Calculated properties

We ran DFT (PBEsol) on B2CsNbO6 [R-3m, No. 166] and found that its arithmetic mean of the Voigt and Reuss shear moduli is 37.12 GPa, its E_Hill is 92.34 GPa, its Poisson's ratio from the Hill-averaged bulk and shear moduli is 0.244, its polycrystalline longitudinal elastic wave velocity vl is 5.208 km s⁻¹ and its vt (polycrystal) is 3.031 km s⁻¹.